Calculated properties

amorphous In-Zn oxide (In:Zn = 5:1), In atom (bonded to 5 O at 2.10 to 2.36 Å), defect-free, quenched sample 6 / LAK on r²SCAN geometries (remark: such values missed their lab check, which had only other elements; a learned potential made the glass) / ¹¹⁵In NMR quadrupolar coupling parameter C_Q -202 MHz
acidic Si–O hydrolysis (cluster: Si(OSiH₃)₂F-OSiH₃, model for: SiO₂, etchant: aq. H₃O⁺), associative pathway, 3 additional explicit waters, etchant concentration 1 mol/L / PBE0-D3(BJ)/SMD//B3LYP-D4 (remark: this method missed its lab check; probably too high, as the hydronium must stay beside the bond) / relative free energy ΔG of the adduct IM1 at 25 °C (separated reactants taken as zero) 76.5 kJ mol⁻¹ / Gibbs energy ΔG at 25 °C of transition state 2 (2 hydrogen transfers) referenced to infinitely separated reactants 90.0 kJ mol⁻¹ / relative Gibbs energy of the adduct INT2 (25 °C, separated reactants as zero) 82.1 kJ mol⁻¹ / G(INT3, adduct) − G(separated reactants) at 25 °C 82.2 kJ mol⁻¹
gaseous SiCl3(OtBu), name: (tert-butoxy)trichlorosilane / G0W0@ωB97X-D3(BJ)//ωB97X-D3(BJ) (remark: not checked against measurements) / IE of occupied level 17, numbered from the top with degenerate levels merged 22.9 eV / IE of occupied level 18, numbered from the top with degenerate levels merged 25.4 eV / IE of occupied level 19, numbered from the top with degenerate levels merged 25.6 eV / IE of occupied level 20, numbered from the top with degenerate levels merged 26.3 eV / IE of occupied level 21, numbered from the top with degenerate levels merged 31.8 eV
HfO₂ [Pca2₁, no. 29], (Ta_Hf + Si_Hf) complex, most stable configuration of each charge state / HSE06 (remark: not checked against measurements) / lowest principal elastic dipole moment at charge -1 and EF = Ev (positive sign: defect expands the lattice) -4.2 eV / middle eigenvalue of the elastic dipole tensor, charge state -1, EF at the valence band maximum (positive for lattice expansion) 6.6 eV / largest eigenvalue of the defect force-dipole tensor at charge -1, with the Fermi level at the valence band edge (positive when the defect expands the lattice) 8.5 eV
cubic SrTiO3 (Pm-3m) with Mo on 3.7% of the Ti sites (6.2×10²⁰ cm⁻³), periodic array of neutral dopants, at the undoped r2SCAN lattice, site symmetry 4/mmm, no spin-orbit coupling / LAK on r²SCAN geometries (remark: not checked against measurements; another form is close in energy, and other methods may prefer it) / energy separation of filled and empty bands in the doped crystal at the calculated k-points 0.181 eV
bare TiO₂ anatase (101) surface, surface Ti atom (bonded to 5 O, and to N of the adsorbate; 0.7 Å below the adsorbate-free surface's top heavy atom) beside intact adsorbed benzotriazole, surface coverage 0.86 nm⁻² / r²SCAN on r²SCAN+rVV10 geometries (remark: less sure, as electrons probably drifted into a level that the hole pulls down) / net Bader charge of the core-ionized titanium atom, core-hole charge included 2.09 e
product complex of the gas-phase abstraction Cu(Me-amd) + O → Cu(CH3NC(CH2)NCH3) + OH, triplet; Me-amd: N,N'-dimethylacetamidinate / ωB97M-V//ωB97X-D3(BJ) (remark: not checked against measurements) / ΔH_298 with respect to the isolated reactants -304.5 kJ mol⁻¹
4H-SiC, vanadium dopant on a silicon site paired with an aluminum dopant on a silicon site, 4H polytype, charge -1, spin 1/2, on the hexagonal site of Si and the quasi-cubic site of Si, about Cs symmetry, nucleus: Si with 4 C at 1.84 to 1.90 Å, 3.11 Å from the atom with the most spin, mean of 2 alike / r²SCAN on HSE06 geometries (remark: the isotropic part lacks core polarization) / isotropic part of the ²⁹Si hyperfine tensor -32.9 MHz / ²⁹Si dipolar hyperfine coupling T (A∥ = a_iso + 2T) -1.69 MHz
ZrB₂ [P6/mmm, no. 191], Si solute, rich limits from the elemental reference phases or the onset of spontaneous vacancy formation, neglecting secondary compound phases / PBEsol on r²SCAN geometries (remark: not checked against measurements; may not be converged with the cell's size; this route is in doubt) / equilibrium activation energy for diffusion by the interstitial mechanism, relative to its most stable site (Zr-rich limit) 11.12 eV / equilibrium activation energy for diffusion by the interstitial mechanism, relative to its most stable site (B-rich limit) 9.50 eV
SiH₃N(CH₃)₂(ads) → N(CH₃)₂(ads) + SiH₃(ads) on Mo₃Si(110) (Si termination, Cl precoverage 8.9 nm⁻²), 1.35 nm² of surface per periodic cell / rev-vdW-DF2 (remark: this method missed its lab check on clean surfaces' barriers; the surface itself rearranges; the layer rearranges into a higher form than its reference, and a lower one may exist; it binds differently on the clean surface) / transition-state energy relative to that on the clean surface, both referenced to the gas phase 3.26 eV
Si₃Ge (P-4m2) with a substitutional Te concentration of 3.8×10²⁰/cm³ (3.12% of Ge lattice sites), ordered alloy phase, periodic dopants in the neutral charge state, undoped r2SCAN lattice vectors, spin-orbit effects omitted / TASK on r²SCAN geometries (remark: the same calculation in HSE06 missed its lab check; the sampled k-points may miss some valleys) / Fermi level with the valence band maximum set to zero 1.061 eV
Ca-doped antipolar orthorhombic Pbca ZrO₂ with 6.25% Ca on the cation sites and 3.12% charge-compensating O vacancies on the O sites, epitaxial constraint: polar phase (001), biaxial strain 0%, orientation of lowest energy for this phase, 1 SQS, Zr₃₀Ca₂O₆₂ / PBEsol (remark: not checked against measurements) / calculated band gap Eg (counting any defect levels) 3.52 eV
α-Al₂O₃ [R3̄c, no. 167], (Mg_Al + Mg_Al) complex, charge +1, spin 3/2, about C1 symmetry, nucleus: Al with 6 O at 1.83 to 2.01 Å, 1.83 Å from the atom with the most spin, mean of 2 alike / HSE06 (remark: the ground state is unsure; the isotropic part lacks core polarization) / a_iso(²⁷Al) -8.26 MHz / ²⁷Al anisotropic hyperfine constant b (A∥ = a + 2b) 0.37 MHz
V_O defect in the vicinity of the interface between Al₂O₃ and the As-terminated (001) surface of GaAs, 2.2 Å into the amorphous Al2O3 from interface 1, the upper As-terminated (001) face of GaAs against Al2O3, total charge +1, reaction: H in the O vacancy → the vacancy + H on a nearby anion / r2SCAN (remark: one path at one site in one model; not checked against measurements) / energy of reaction (final minus initial state) 1.64 eV
reaction Hf(MeCp)2* + H* → Hf(MeCp)* + MeCpH* on Si-terminated HfSi(210) (axes b < c < a), MeCpH: 1-methylcyclopentadiene / harmonic transition-state theory on r²SCAN+rVV10//rev-vdW-DF2 (remark: the same calculation in rev-vdW-DF2 missed its lab check on barriers; only an estimate, as no saddle converged) / base-10 logarithm of the per-site reverse rate constant in s⁻¹ at 300 °C and unit coverages 11.4
amorphous In-Ga oxide (In:Ga = 3:1), O atom (bonded to 3 In and 1 Ga; 3.00 Å from the defect) at an O vacancy with one H 2.6 Å away (charge -1; as H on metal; the missing O was bonded to 3 In; the metals nearest to the vacant site are In at 1.6 Å, In at 2.2 Å, In at 2.5 Å, In at 2.8 Å and Ga at 3.0 Å) / r2SCAN (remark: such values missed their lab check; a learned potential made the glass; it may ionize in a larger cell; metals trap two of the electrons, and in HSE06 such forms are almost never as stable as charge +1) / NQCC C_Q for ¹⁷O 2.23 MHz / asymmetry parameter of the nuclear quadrupole interaction 0.77